Computed values

r2SCAN gives a (100)-oriented film of CaAl2Se4 (roughly 7 angstroms thick, using the ordered phase's crystallographic axes) an electron affinity of 2.95 eV.
PBEsol predicts that Pd13Si2 (P-1) has a formation energy of -0.32 eV per atom.
r2SCAN gives the (101) surface of Cr3B2 (P4/mbm) (7.6 Å film) (remark: doubtful: the cells may be in different spin or electronic states, so their differences needn't come from the stated change) a work function of 4.18 eV.
LDA predicts that Pb8SeSTe6 (P-1) has a volume of 30.4 Å³ per atom.
sX-LDA predicts that a selenium-on-phosphorus substitution in a sheet of LiAlP2S6 (sublattice concentration 1/8) (remark: doubtful) has an electron affinity of 4.87 eV.
DD-RSH-CAM predicts that a tellurium-on-iodine substitution in AlICl6 (P21) (sublattice concentration 1/6) has a calculated widest gap near the Fermi level of 3.616 eV, a calculated gap between filled and empty levels of 3.616 eV, a net spin moment of the cell of 1 μB and a largest spin moment on one atom of 0.649 μB.
LDA predicts that a vanadium-on-tantalum substitution (site 2 of 3) in Ta5Nb2C7 (R-3m) (doped with 6.67% vanadium) has a density of states within about 0.4 eV of the Fermi level of 0.352 states/eV per atom.
PBEsol gives a cadmium-on-silicon substitution in tetragonal yttrium disilicide (sublattice concentration 1/20) a density of states within about 0.4 eV of the Fermi level of 0.410 states/eV per atom.
r2SCAN gives a (110)-oriented film of Sn3AsTe2 (roughly 12 angstroms thick, using the ordered phase's crystallographic axes) a work function of 4.43 eV.
PBEsol gives Ca2Ta25C27 (Immm) (close pair) (remark: doubtful) an interaction energy of the pair (negative for attraction) of 0.110 eV.
HSE06 predicts that VNi5 (Cmmm) has a density of states within about 0.4 eV of the Fermi level of 0.614 states/eV per atom.
HSE06 predicts that the (11-20) surface of BaOsF6 (R-3m) (3.8 Å film) has a calculated band gap of 2.23 eV.
r2SCAN+D3(BJ) predicts that Au3Ag2In4(11-20) surface (P3m1) (thickness t = 6.7 Å) (remark: doubtful) has a density of states within about 0.2 eV of the Fermi level of 0.439 states/eV per atom.
r2SCAN predicts that Ni2AuCuPb4 (P2/m) has a lattice constant a of 5.260 Å, a lattice constant b of 4.264 Å, a lattice constant c of 7.386 Å, a density of 12.10 g/cm³, a mean distance to the nearest neighbour of 2.659 Å and a mean distance from Cu to its 8 nearest neighbours of 2.757 Å.
r2SCAN predicts that Au2SnSb(11-20) surface (R3m) (thickness t = 10.3 Å) has a work function of 4.43 eV.
HSE06+D3(BJ) gives SnGe3Se4S4 (P1) (remark: doubtful: it includes the strain energy of another functional's geometry) an energy of mixing from GeSeS and SnSeS in the Pc structure of 1.489 meV/atom.
BLYP predicts that a lead-on-vanadium substitution in TaVO5 (Pnma) (sublattice concentration 1/4) (remark: doubtful) has a calculated widest gap near the Fermi level of 1.371 eV.
PET-OMAD-S (machine-learned potential) predicts that Ba3Sr3SnPb2Ge3 (C2) has a volume of 33.8 Å³ per atom.
HSE06 gives Fr4OCl2 (I4/mmm) a formation energy of -1.45 eV per atom.
PBEsol predicts that a bismuth-on-lead substitution in Sc5Pb3 (P63/mcm) (sublattice concentration 1/12) has a density of states within about 0.4 eV of the Fermi level of 0.793 states/eV per atom.
r2SCAN+D3(BJ) predicts that a vanadium-on-molybdenum substitution in Mg2Mo3O8 (P63mc) (sublattice concentration 1/6) has a net spin moment of the cell of 1 μB and a largest spin moment on one atom of 0.636 μB.
LDA gives a platinum-on-silver substitution (next to 5 Ag, 4 Sc and 1 Ti) in ScTiAg4 (P4/mmm) (sublattice concentration 1/16) a density of states within about 0.4 eV of the Fermi level of 0.586 states/eV per atom, a spin polarisation near the Fermi level of 8.38 %, a net spin moment of the cell of 1.817 μB and a largest spin moment on one atom of 0.392 μB.
r2SCAN gives Hg2Zn5Cd3S2Te8 (P1) a mean distance from Cd to its 4 nearest neighbours of 2.763 Å.
HSE06 gives BeCdSe2(1 0 0) surface (Pna21) (thickness t = 16.8 Å) a surface energy of 0.34 J/m².
HSEsol predicts that Mn4NiAuN2 (P-6m2) has a density of states within about 0.2 eV of the Fermi level of 0.352 states/eV per atom, a spin polarisation near the Fermi level of -23.00 % and a largest spin moment on one atom of 3.020 μB.
PBEsol predicts that Hf4C3(11-20) surface (R-3m) (thickness t = 6.5 Å) has a density of states within about 0.2 eV of the Fermi level of 0.588 states/eV per atom.
BEEF-vdW gives Ti3Rh (Cmcm) a density of states within about 0.4 eV of the Fermi level of 1.065 states/eV per atom.
r2SCAN gives a neutral vacancy on the scandium sublattice (next to 2 I and 4 S) in a sheet of Sc2S2BrI (36-site supercell, all Δμ = 0 relative to the elemental phases) a formation energy of 8.49 eV.
HSE06 gives the (110) surface of MgAg2TeSe4 (Imma) (5.6 Å film) a calculated smallest direct gap of 1.572 eV.
HSE06 gives neutral calcium on the sodium site in Na3Ca3InP4 (P63mc) (periodic cell with 44 atoms) a calculated gap between filled and empty levels of 0.000 eV.
PBEsol gives Ta4Nb5(10-10) surface (P-3m1) (thickness t = 16.1 Å) a density of states within about 0.2 eV of the Fermi level of 1.369 states/eV per atom.
r2SCAN predicts that Bi substituting for S in stannite Cu2HgGeS4 (I-42m) (1 in 16) has a substitution energy of 2.04 eV.